Simulation summary

Compound, Symmetry, Functional, Incompressibility [GPa]
Fe2Co3PtNi2, Cmmm, GGA-PBEsol, 234